Simulation summary

DD-RSH-CAM gives the point defect Hf_Ga in luzonite-type Ga3AlAs4 (alloy with ordered site occupancies) a distance from the Hf atom to its nearest neighbour, As (charge +1) of 2.59 Å, a displacement of the Hf atom from the lattice site (charge +1) of 0.02 Å, a distance from the Hf atom to its nearest neighbour, As (charge 0) of 2.60 Å and a displacement of the Hf atom from the lattice site (charge 0) of 0.02 Å.